DFT results

## rhombohedral NiCoSi4 (#166), (11-20) facet, thickness t = 5.7 Å
PBE results
mean nearest-neighbour distance: 2.313 Å
vertical distance between the film's topmost and bottommost nuclei: 3.872 Å
smallest interatomic separation: 2.296 Å

## orthorhombic PtPd2Ni3Si3 (#38), (010) facet, thickness t = 10.5 Å
PBEsol results
density of electronic states g(E) within roughly 0.2 eV on either side of the Fermi level: 0.331 states/eV per atom

## rock-salt cesium fluoride (#225), K_Cs center, 1 of 16 replaced
r2SCAN results
lattice constant a: 5.977 Å
average of the 6 shortest interatomic distances from the doping site: 2.812 Å
relative change in mean atomic volume: -1.832 %

## monoclinic GeSi9C4 (#8), neutral Si_i center, 42-atom simulation cell, with respect to the elemental phases
MACE-MPA-0 (machine-learned potential) results
remark: doubtful: it relaxed to a cell whose proportions differ from the given one's by over 8%
formation energy: 3.19 eV

## orthorhombic In2GaSb3 (#44)
PBEsol results
isotropic shear modulus μ (Hill approximation): 23.66 GPa
E_VRH: 60.70 GPa
Poisson's ratio (Voigt–Reuss–Hill average): 0.283
HV (empirical estimate): 3.572 GPa
polycrystalline longitudinal sound velocity: 3.702 km/s
polycrystalline transverse sound velocity: 2.037 km/s

## orthorhombic WMo (#65)
PBE results
density of electronic states g(E) within roughly 0.2 eV on either side of the Fermi level: 0.545 states/eV per atom
Fermi-surface average of vF: 7.615 10⁵ m/s

## hexagonal Hf5ZrN6 (#189), (10-10) facet, thickness t = 14.2 Å
PBE results
surface formation energy: 2.52 J/m2

## GeSi2N4 (P21/m), (010) surface, 7.5 Å film
PBE results
electron affinity χ: 4.87 eV